DFT results

Within r2SCAN meta-GGA, neutral V_Ge (4-fold site) in Nb4Pt5Ge5 (niobium platinum germanide) (space group P1) (supercell of 28 atoms) is found to have an average outward displacement of the defect's nearest neighbors of -0.015 Å and a greatest distance moved by any host atom of 0.089 Å.